DFT results

orthorhombic Sr2GeO4 [No. 70] by DFT-r2SCAN => O a-axis RMS displacement at 298 K 0.103 angstrom, √⟨u_b²⟩ of O at 298 K 0.106 angstrom, root mean square atomic displacement (O, ∥ c, 298 K) 0.100 angstrom
K4MnBr6 [R-3c] by DFT-HSE06 => optical dielectric constant 2.80, real part of the refractive index 1.67, n_max − n_min 0.004, normal-incidence reflectance below the band gap 0.063, electronic contribution to the polarizability 31.2 Å³ per formula unit
orthorhombic BaSrZnP2 [No. 36] by DFT-r2SCAN => valence band edge slope dE_v/dT at 300 K with fixed lattice parameters 0.07 meV/K, zero-point renormalization of the valence band maximum at fixed lattice parameters 31 meV, fixed-lattice ΔE_VBM(300 K) 45 meV
orthorhombic C5H7O2Tl [No. 45], electrons in the conduction band by r2SCAN+SOC => S (300 K, doping 1e+18 cm⁻³) -586 uV/K, S (300 K, doping 1e+19 cm⁻³) -388 uV/K, S (300 K, doping 1e+20 cm⁻³) -192 uV/K, S (300 K, doping 1e+21 cm⁻³) -65 uV/K
CuBr-IV [P4/nmm] by r2SCAN and r2SCAN+rVV10 => static dielectric constant ε_0 9.4; vs measured: CuBr (γ, F-43m): static permittivity = 7.9 (298 K)
tetragonal BeCN2 [No. 119] by DFT-r2SCAN => mean force-constant self-term for Be 203 N/m, mean force-constant self-term for C 948 N/m, mean force-constant self-term for N 581 N/m
trigonal Sr3Ga3NbSi2O14 [No. 150] by DFT-HSE06 => optical dielectric constant 3.17, real part of the refractive index 1.78, n_max − n_min 0.064, normal-incidence reflectance below the band gap 0.079, electronic contribution to the polarizability 30.4 Å³ per formula unit
monoclinic ordered Sr0.5Ca0.5N [No. 12] by DFT-r2SCAN (remark: may be too low, without LO-TO splitting) => maximum phonon frequency 1498 cm^-1
tetragonal Ba2ScO3F [No. 107] by DFT-r2SCAN => maximum phonon frequency 680 cm^-1, maximum ω_LO(Γ) 601 cm^-1, centroid of the phonon DOS 249 cm^-1, Debye temperature from the mean lattice vibrational frequency 478 K, largest phonon band gap 78 cm^-1, zero-point vibrational energy (ZPVE) 46.4 meV/atom
monoclinic Rb3FeO3 [No. 12], temperature: 300 K by r2SCAN+U => phonon frequency at 50% of cumulative κ_lat (grain size 100 nm) 42 cm^-1, phonon frequency at 90% of cumulative κ_lat (grain size 100 nm) 293 cm^-1
tetragonal CaHfO3 [No. 99] by DFT-r2SCAN (remark: signs depend on the cell's orientation) => Pockels coefficient r51 -16.5 pm/V, Pockels coefficient r33 -4.92 pm/V, Pockels coefficient r13 -3.72 pm/V
rhombohedral CaC6 [No. 166] by HSE06+SOC => undoped Seebeck coefficient at 300 K in the density-of-states scattering model -2 uV/K, undoped Seebeck coefficient at 600 K in the density-of-states scattering model -5 uV/K, undoped Seebeck coefficient at 900 K in the density-of-states scattering model -7 uV/K